Simulation summary

defect chalcopyrite CdIn2Se4 by GGA-PBEsol -> a 5.848 angstrom, unit cell dimension c 11.55 angstrom, mass density 5.534 g/cm^3, nearest-neighbor distance averaged over all atoms 2.610 angstrom, average distance between In and its 4 nearest neighbours 2.606 angstrom [lab value: a = 5.81 Å (β, 300 K), density = 5.54 g/cm³ (β)]
Cu2WS2Se2 (Cmm2), 2D sheet, 2L by PBE+D3(BJ) -> m_e* 1.33 m₀